Formula; Symmetry; lab value; Theory; Result
LiSb2Te; P4/mmm; -; r2SCAN+rVV10; "density ρ 6.09 g cm⁻³; energy relative to the most stable decomposition products 326 meV atom⁻¹; cohesive energy per atom 2.57 eV per atom; DOS at EF 0.41 per eV per atom"
Chevrel-phase YMo6S8; R-3; -; DFT-r2SCAN; "density ρ 5.60 g cm⁻³; energy relative to the most stable decomposition products -29 meV atom⁻¹; cohesive energy per atom 5.17 eV per atom; DOS at EF 0.37 per eV per atom"
SrPbTi2O6; Pmc21; -; DFT-r2SCAN; "density ρ 6.59 g cm⁻³; energy relative to the most stable decomposition products 8 meV atom⁻¹; cohesive energy per atom 6.09 eV per atom"
omeiite (OsAs2); Pnnm; density 11.191 g/cm³ (loellingite); DFT-r2SCAN; "density ρ 11.04 g cm⁻³; energy relative to the most stable decomposition products -184 meV atom⁻¹; cohesive energy per atom 4.90 eV per atom"
ScNb2C2P; P63/mmc; -; DFT-r2SCAN; "density ρ 5.99 g cm⁻³; energy relative to the most stable decomposition products 117 meV atom⁻¹; cohesive energy per atom 6.79 eV per atom; DOS at EF 0.17 per eV per atom"
B33 HfPt; Cmcm; -; DFT-r2SCAN; "density ρ 16.63 g cm⁻³; energy relative to the most stable decomposition products -158 meV atom⁻¹; cohesive energy per atom 7.24 eV per atom; DOS at EF 0.40 per eV per atom"
RePtB; R-3m; -; DFT-r2SCAN; "density ρ 17.93 g cm⁻³; energy relative to the most stable decomposition products 63 meV atom⁻¹; cohesive energy per atom 6.74 eV per atom; DOS at EF 0.88 per eV per atom"
lead thorium oxide (Pb2Th5O12); I4/mmm; -; rev-vdW-DF2; "density ρ 9.72 g cm⁻³; energy relative to the most stable decomposition products 14 meV atom⁻¹"